Calculated properties

We ran r2SCAN+rVV10 on the reaction Hf(MeCp)2Me2 → C14H19Hf* + H* (by C-H scission; Hf(MeCp)2Me2 = dimethylbis(methylcyclopentadienyl)hafnium) on clean (111) surface of copper (1.48 nm² supercell) (remark: this method missed its lab check on barriers) and found that its transition-state energy relative to the adsorbed state is 1.26 eV and its energy of the transition state with respect to the separated reactants is 0.11 eV. We ran r2SCAN+rVV10 on tetrakis(ethylmethylamido)hafnium adsorbed on m-HfO<sub>2</sub>(-111) with surface chlorine in both bridging (6.9 nm⁻²) and terminal (2.3 nm⁻²) positions (1.31 nm² supercell) (remark: includes the strain of a crowded layer) and found that its adsorption-induced change in cell dipole moment, positive with the positive end outward is 0.11 e Å, its zero-point energy correction to the adsorption energy is 0.02 eV and its harmonic ΔS of adsorption at 250 °C and 1 bar is -217 J/(mol K). When the reaction Ru(tmm)(CO)3 → Ru(tmm)(CO)2* + CO (Ru(tmm)(CO)3 = tricarbonyl(trimethylenemethane)ruthenium) at a full inhibitor layer of aniline (bound by aniline → C6H6N* + H*; 2.7 per nm²), less one molecule per cell, on bare amorphous Al2O3 (1.11 nm² cell, gas at 10 Pa) is calculated with transition-state theory on r2SCAN+rVV10 (remark: not checked against measurements; an unconfirmed saddle; one patch of a glass that a learned potential made; with estimated vibrations), the k<sub>B</sub> T² d ln k/dT for the reaction from the adsorbed state at 250 °C is 2.04 eV, the log10(A / s⁻¹) for the reaction from the adsorbed state at 250 °C is 14.2, the log k (base 10, k in s⁻¹) for the surface reaction from the adsorbed state at 250 °C is -5.5, the log10 of the reverse rate constant in s⁻¹ at 250 °C is 11.7 and the lg of the reactive collision probability at the surface at 250 °C is -14.6. When the reaction Ru(tmm)(CO)3 → Ru(tmm)(CO)2* + CO (Ru(tmm)(CO)3 = tricarbonyl(trimethylenemethane)ruthenium) at a full inhibitor layer of (dimethylamino)dimethyl(octyl)silane (bound by SiMe2(nOct)(NMe2) + H* → SiC10H23* + C2H7N; 2.8 per nm²), less one molecule per cell, on amorphous SiO2 with 4.1 OH per nm² (1.45 nm² cell) is calculated with r2SCAN+rVV10 (remark: not checked against measurements; an unconfirmed saddle; one patch of a glass that a learned potential made; the reference layer relaxed to a lower form; the slab has a lower form), the energy of the transition state with respect to the separated reactants is 1.22 eV, the transition-state energy relative to the adsorbed state is 1.92 eV and the E<sub>TS</sub>(inhibited) − E<sub>TS</sub>(uninhibited), each at its best site is 0.18 eV. We ran RPBE//r2SCAN+rVV10 on the reaction C8H17S* → C8H17* + S* at a full inhibitor layer of 1-octanethiol (bound by OctSH → C8H17S* + ½ H2; 5.7 per nm²) on bare Ru(0001) (1.57 nm² cell) (remark: r2SCAN+rVV10 missed its lab check on layers' densities and losses) and found that its activation energy is 0.85 eV. When the reaction C6H9* + H2 → BuCCH + H* at a full inhibitor layer of 1-hexyne (bound by BuCCH → C6H9* + ½ H2; 5.4 per nm²) on clean (110) surface of tungsten (in-plane cell area 1.48 nm², pressure of the gas 10 Pa) is calculated with transition-state theory on r2SCAN+rVV10 (remark: this method missed its lab check on layers' densities and losses; a barrierless path may exist; a higher saddle may lie on the way; a lower path may exist; the saddle may be that of another motion), the k<sub>B</sub> T² d ln k/dT for the reaction from the adsorbed state at 250 °C is 0.44 eV, the log10(A / s⁻¹) for the reaction from the adsorbed state at 250 °C is 11.7, the log k (base 10, k in s⁻¹) for the surface reaction from the adsorbed state at 250 °C is 7.4, the log10 of the reverse rate constant in s⁻¹ at 250 °C is -3.3 and the lg of the reactive collision probability at the surface at 250 °C is -23.1. We ran optB88-vdW//r2SCAN+rVV10 on the reaction [C4H9S]* + Hf(NMe2)4 → NMe2* + [C4H9S]Hf(NMe2)3 (Hf(NMe2)4 = tetrakis(dimethylamido)hafnium) at a full inhibitor layer of butanethiol (bound by BuSH → C4H9S* + H*; 4.4 per nm²), less one molecule per cell, on unpassivated (010)-oriented NiSi (Pnma axes, with b the smallest lattice constant) (1.13 nm² supercell) (remark: not checked against measurements; other bonds change too; the reference layer relaxed to a lower form; the slab has a lower form) and found that its final-state energy with products adsorbed, relative to reactants at infinite separation is -1.01 eV and its net reaction energy with reactants and products at infinite separation is 0.44 eV. When the reaction [C5H4N]* + Mo(CO)6 → [C5H4N]Mo(CO)5* + CO at a full inhibitor layer of pyridine (bound by pyridine → C5H4N* + ½ H2; 4.5 per nm²) on bare TiN(100) (1.78 nm² cell, gas at 10 Pa) is calculated with transition-state theory on optB88-vdW//r2SCAN+rVV10 (remark: not checked against measurements; from a constrained structure, not a true saddle; its electronic state is in doubt; the final products' energy is unknown; with estimated vibrations), the common logarithm of the net per-site reaction rate in s⁻¹ at 150 °C, competition from other reactions ignored is -61.7, the common logarithm of the net per-site reaction rate in s⁻¹ at 250 °C, competition from other reactions ignored is -50.3 and the common logarithm of the net per-site reaction rate in s⁻¹ at 350 °C, competition from other reactions ignored is -42.5. We ran rev-vdW-DF2//r2SCAN+rVV10 on the reaction Hf(NMe2)4 → C8H23HfN4* + H* (by C-H scission; Hf(NMe2)4 = tetrakis(dimethylamido)hafnium) at a full inhibitor layer of butylphosphonic acid (bound by BuPO3H2 → PC4H10O3* + ½ H2; 4.8 per nm²) on clean (111) surface of platinum (1.67 nm² supercell) (remark: not checked against measurements; from a constrained structure, not a true saddle; its electronic state is in doubt; other bonds change too) and found that its energy of the transition state with respect to the separated reactants is 5.66 eV, its transition-state energy relative to the adsorbed state is 6.68 eV and its E<sub>TS</sub>(inhibited) − E<sub>TS</sub>(uninhibited), each at its best site is 8.42 eV. We ran rev-vdW-DF2//r2SCAN+rVV10 on the reaction O-[C6H11]* + MoCl5 → O-MoCl4* + [C6H11]Cl at a full inhibitor layer of 3-hexyne (bound by hexyne + H* → C6H11*; 2.7 per nm²), less one molecule per cell, on amorphous WO<sub>3</sub> slab with a surface OH density of 4.1 per nm², modeling the native oxide on tungsten (1.46 nm² supercell) (remark: not checked against measurements; a higher saddle may lie on the way; from a constrained structure, not a true saddle; may be too low, as electrons probably enter the slab's coarsely sampled conduction band; one patch of a glass that a learned potential made) and found that its energy of the transition state with respect to the separated reactants is 2.36 eV and its transition-state energy relative to the adsorbed state is 3.06 eV. We ran rev-vdW-DF2//r2SCAN+rVV10 on the reaction C4H9S* → C4H9* + S* at a full inhibitor layer of butanethiol (bound by BuSH → C4H9S* + ½ H2; 7.0 per nm²) on clean (111) surface of rhodium (0.99 nm² supercell) (remark: r2SCAN+rVV10 missed its lab check on layers' densities and losses; its electronic state is in doubt; r2SCAN+rVV10's magnetism here may be an artefact; the products may lie far above their lowest places) and found that its reaction energy before product desorption is 1.29 eV. We ran transition-state theory on r2SCAN+rVV10 on MoCl5 adsorbed on a full inhibitor layer of 1-hexene (bound by BuCHCH2 → BuCHCH2*; 3.3 per nm²), less one molecule per cell, on clean (110) surface of molybdenum (1.54 nm² supercell) (remark: not checked against measurements; the inhibitors move aside, over an unknown barrier; with estimated vibrations) and found that its activation energy of non-dissociative desorption at 400 °C (Arrhenius) is 6.29 eV, its log10 of the prefactor of molecular desorption in s⁻¹ at 400 °C is 18.1, its log10 of the molecular desorption rate constant in s⁻¹ at 250 °C is -42.6, its log10 of the molecular desorption rate constant in s⁻¹ at 400 °C is -29.1 and its log10 of the molecular desorption rate constant in s⁻¹ at 550 °C is -20.5. When the reaction Hf(MeCp)2Me(OMe) → Hf(MeCp)2(OMe)* + Me* (Hf(MeCp)2Me(OMe) = methoxo(methyl)bis(methylcyclopentadienyl)hafnium) on bare C54-TiSi2(001) (1.57 nm² cell, gas at 10 Pa) is calculated with transition-state theory on optB88-vdW//r2SCAN+rVV10 (remark: r2SCAN+rVV10 missed its lab check on sticking probabilities; a lower, reacted state exists; the saddle may be that of another motion; the slab has a lower form; with estimated vibrations), the log k (base 10, k in s⁻¹) for the surface reaction from the adsorbed state at 250 °C is 9.8. When the reaction N-H* + Ru(PhEt)(Et-chd) → N-Ru(PhEt)(Et-chd·H)* (Ru(PhEt)(Et-chd) = (1-ethyl-1,4-cyclohexadiene)(ethylbenzene)ruthenium) on a-Si<sub>2</sub>N<sub>2</sub>O surface with 1.7 NH<sub>2</sub> nm⁻², 3.4 OH nm⁻² and 3.4 NH nm⁻² (1.18 nm² supercell) is calculated with r2SCAN+rVV10 (remark: this method missed its lab check on barriers; a lower path may exist; its edge-sharing tetrahedra may be unusually reactive; one patch of a glass that a learned potential made; the slab has a lower form), the transition-state energy relative to the adsorbed state is 1.78 eV and the energy of the transition state with respect to the separated reactants is 0.79 eV. We ran r2SCAN+rVV10 on HfCl4 adsorbed on a full inhibitor layer of ethanol (bound by EtOH + OH* → C2H5O* + H2O; 3.4 per nm²) on Mo native oxide, modeled as a-MoO<sub>3</sub> with 4.1 OH/nm² (1.46 nm² supercell) (remark: one patch of a glass that a learned potential made) and found that its closest Cl···Mo contact, Cl of the molecule to Mo of the surface is 2.53 Å, its closest Hf···O contact, Hf of the molecule to O of the surface is 2.06 Å, its h(Hf) of the precursor above the uppermost heavy atom of the unperturbed layer is -0.9 Å and its net charge of the adsorbed molecule by Bader charge analysis is 0.01 e. When the reaction Si-H* + Ru(dmbd)(CO)3 → Si-Ru(CO)3(dmbd·H)* (Ru(dmbd)(CO)3 = tricarbonyl(2,3-dimethylbutadiene)ruthenium) on 4H-SiC(0001), with one H on each top Si atom (0.98 nm² cell, gas at 10 Pa) is calculated with transition-state theory on HSE06-D3(BJ)//r2SCAN+rVV10 (remark: r2SCAN+rVV10 missed its lab check on sticking probabilities; on the hexagonally stacked one of this polytype's two terraces; with estimated vibrations), the log k (base 10, k in s⁻¹) for the surface reaction from the adsorbed state at 250 °C is -6.2.